Calculated properties

Compound & Symmetry & Case & Method & Remark & Result \\
\hline
RhAl3S6 & R-3 & - & SevenNet-l3i5+D3(BJ) (machine-learned potential) & - & formation enthalpy -0.98 eV atom⁻¹ \\
VCo4Al5 & P4/mmm & (110) surface, 5.9 Å film & r2SCAN & doubtful & electron work function 4.73 eV \\
La₂BiO₅ & C2 & neutral vacancy on the La sublattice (V(La)) (site 3 of 4), 32-atom simulation cell, with respect to the elemental phases & SevenNet-0 (machine-learned potential) & - & ΔEf 11.19 eV \\
Co₃PtNi₂ & I4₁/amd & (001) surface plane, 21.0 Å thick film & PBEsol & - & γ_surf 2.88 J m-2 \\
Sn₂Ge₃ & I4₁ & neutral vacancy on the Sn sublattice (V(Sn)), 30 atoms/cell & r2SCAN & - & DOS within ~0.4 eV of EF 0.238 states/eV per atom \\
Cu₂SiSSe₂ & Cmc2₁ & - & PET-OMAD-S (machine-learned potential) & - & bulk modulus K 77 GPa \\
InGa2As2Sb & Cm & - & r²SCAN+D4 & - & hole conductivity effective mass (directional harmonic mean) 0.064 m₀ \\
AgCu₄Zn₅ & P4/mmm & (110) surface plane, 4.0 Å thick film & HSE06 & doubtful: it includes the strain energy of another functional's geometry & γ_surf 1.10 J m-2 \\
Si2CGe & Fmm2 & (110) surface, 13.0 Å film & HSE06 & - & calculated band gap 0.74 eV \\
scheelite-type strontium molybdate & I4₁/a & Zn incorporated on the Mo sublattice (Zn(Mo)), sublattice concentration 1/8 & r²SCAN+rVV10 & - & M_tot per cell 4 Bohr magnetons; maximum site-projected spin moment 0.808 Bohr magnetons \\
δ′-niobium nitride & - & - & mBEEF & - & DOS within ~0.4 eV of EF 0.200 states/eV per atom \\
ScPdP & Pnma & (001) surface plane, 3.7 Å thick film & r2SCAN & - & avg. NN distance rNN 2.472 angstrom; separation of the film's two opposite outermost atomic planes 2.687 angstrom; shortest interatomic distance d_min 2.461 angstrom \\